DFT results

gas-phase reaction SiF3(NEtMe) → SiF2(NEtMe) + F by CCSD(T)//PBE0-D3(BJ) -> bond dissociation enthalpy (BDE) at 298 K 682.8 kJ/mol
a-InGaZnO (In:Ga:Zn = 1:3:2), Ga atom (bonded to 4 O; 3.15 Å from the defect) at interstitial H (charge -1; as H on metal; nearest metals In at 1.8 Å, Zn at 2.2 Å, Zn at 2.9 Å, Zn at 2.9 Å and Ga at 3.1 Å) by LAK on r²SCAN geometries (remark: such values missed their lab check; a learned potential made the glass; usually not the lowest form at this charge; includes a lasting rearrangement of the glass) -> quadrupole interaction constant C_Q of the ⁷¹Ga nucleus 17.4 MHz
F-terminated Si(100)-(2×1) (one F per dimer atom), C atom (in C5H5N; bonded to H and 2 C; one of 3 alike) of reacted pyridine (inserted into a surface Si-Si bond), coverage 0.85 per nm² by r²SCAN ΔSCF on r²SCAN+rVV10 geometries (remark: not checked against measurements; other products may be lower) -> core-level C 1s binding-energy shift (relative to C bonded to H and 2 C in gaseous pyridine, 1.39 and 1.39 Å from its heavy neighbours) -0.88 eV, initial-state part of the C 1s shift (relative to C bonded to H and 2 C in gaseous pyridine, 1.39 and 1.39 Å from its heavy neighbours) 0.83 eV, final-state (screening) part of the C 1s shift (relative to C bonded to H and 2 C in gaseous pyridine, 1.39 and 1.39 Å from its heavy neighbours) -1.71 eV
amorphous gallium-zinc oxide (5:1 Ga:Zn), H atom (neighbours Ga at 1.54 Å (which has 3 O), Ga at 1.81 Å (5 O); nearest O at 2.41 and 2.50 Å) at interstitial H (charge -1; as H on metal; nearest metals Ga at 1.5 Å, Ga at 1.8 Å, Ga at 3.0 Å, Ga at 3.1 Å and Ga at 3.2 Å) by r²SCAN (remark: such values missed their lab check, which had only other elements; a learned potential made the glass; usually not the lowest form at this charge) -> ²H NMR quadrupolar coupling parameter C_Q 0.115 MHz, EFG asymmetry parameter η 0.08
the gas-phase ion-pair formation e⁻ + HCHO → CH2⁺ + O⁻ + e⁻ by PBE0-D3(BJ)//ωB97X-D3(BJ) (remark: not checked against measurements) -> minimum energy thermochemically required for the reaction at 0 K 16.60 eV
MoBr4 (C2/m, #12) by rev-vdW-DF2 (remark: not checked against measurements; open d shells are described poorly without a U) -> formation energy from the elements (from solid Mo and Br₂ gas) -0.78 eV atom⁻¹
monoclinic Hf0.25Zr0.75O2 (P21/c), stress-free, one quasi-random Zr24Hf8O64 cell by LDA -> calculated electronic band gap 3.66 eV
4H-SiC, Ni at the Si position (Ni_Si), 4H polytype, hexagonal (h) Si site, charge -1, 3 unpaired electrons, no free-carrier scattering, 1e20 defects/cm³, averaged over directions by PBEsol (partly with r²SCAN force constants) + T-matrix and Boltzmann transport (remark: the same calculation in r2SCAN missed its lab check on dopants that give free carriers; the defect's scattering is probably a little low; leaves out scattering by the defect's spin or reorientation; from a small supercell, whose images affect the defect strongly) -> lattice thermal conductivity κ_L at room temperature including only the force-constant perturbation of the defect 303 W/m-K
germanium (space group Fd-3m) substitutionally doped with antimony to 6.8×10²⁰ atoms/cm³ (1.56 atomic percent), periodic array of neutral dopants, at the undoped r2SCAN lattice, no spin-orbit coupling, conduction band edge taken at L by r²SCAN (remark: the same calculation in HSE06 missed its lab check) -> Moss–Burstein shift from rigid-band filling of the pure host to the same electron concentration 0.504 eV, m*_opt (undoped host, rigid bands, same electron concentration) 0.167 m_0, unscreened Drude plasma frequency of the pure host with equivalent rigid-band electron doping 2.37 eV
hydroxylated α-Al2O3(0001), with 15.3 bridging OH per nm², reaction O-AlMe(OiPr)* + H2O → O-Al(OH)(OiPr)* + CH4 (co-reactant's ligand exchange; following O-H* + AlMe2(OiPr) → O-AlMe(OiPr)* + CH4; the grafted Al is bonded to one O and one OH of the surface), 1.37 nm² cell by RPBE//r²SCAN+rVV10 (remark: r2SCAN+rVV10 missed its lab check on barriers) -> activation energy from the adsorbed state 0.80 eV, ΔE‡ measured from the infinitely separated reactants 0.57 eV, E_a,rev (from adsorbed products) 1.94 eV
bare Ni(111) surface, ordered monolayer of the thiol C4H10S (R-SH → RS* + ½ H2, R = butyl), 3.85 molecules per nm², 1 per cell by BEEF-vdW on rev-vdW-DF2 geometries (remark: this kind of calculation missed its lab check; such changes were mostly too negative) -> work function shift ΔΦ on coating -1.74 eV
SrRuO3/t-BaTiO3 (P4mm)/SrRuO3 (001) junction with SrO-terminated electrodes at zero bias (short circuit), 17 cation planes thick, ending in TiO2, cubic perovskite SrRuO3 strained to fit the film, abrupt single-domain model, with Zr in place of all the outermost cations at its top interface, at the bottom electrode by spin-polarized r²SCAN+rVV10 on geometries relaxed without spin (remark: the same calculation in r2SCAN+rVV10 missed its lab check; a band edge is near the Fermi level in r2SCAN+rVV10, so carriers may spill into the film; includes any change in the interface's bonding) -> ΔΦ_B for electrons (P away from electrode − P toward electrode) 0.97 eV
Al at the Σ3 (112)[1-10] symmetric tilt grain boundary in bcc Mo, one solute atom per 0.73 nm² by r²SCAN (remark: not checked against measurements) -> FS segregation energy with the solute in its most stable site on either fracture surface, substitutional site in bulk Mo as zero (negative = bound) -0.82 eV
hydrogen-occupied oxygen vacancy (one H) in a-In-Ga-Zn-O, metal atomic ratio In:Ga:Zn = 10:1:1, charge +1, with H bonded to In at 1.95 Å, In at 2.02 Å, and 2.72 Å from the nearest O by r²SCAN (remark: a learned potential made the glass; this method's wavenumbers just missed their lab check) -> wavenumber of the stiffest harmonic H mode 1242 cm^-1, net charge on H by Bader partitioning -0.49 e
clean Pt(111) vs. amorphous SiO2 with 4.1 OH/nm², initial uptake of MoCl5 after the inhibitor bis(dimethylamino)dimethylsilane (100 Pa; a full layer wherever it stays), precursor at 10 Pa by transition-state theory on optB88-vdW//r²SCAN+rVV10 (no better than guessing on published processes) (remark: r2SCAN+rVV10 missed its lab check on sticking probabilities; first steps on ideal surfaces, not a film's selectivity; one patch of a glass that a learned potential made; the slab has a lower form; this approach missed its lab check on selectivity; uptake on Pt(111) may be too high) -> log10 of the uptake selectivity for Pt(111) over SiO2 (ratio of rates) at 250 °C 6.6
a free-standing (110) film of 5 cation layers cut from polar orthorhombic (Pmn21) HfO2, indexed on a 3.4 × 5.1 × 3.8 Å cell, with 2 H2O taken up on each face per 47 Å² cell by one-shot HSE06 on r²SCAN+rVV10 orbitals and geometries (remark: not checked against measurements; sensitive to the arrangement of H) -> IE shift vs. bare film (from bulk E_v, avg. of both faces) -0.36 eV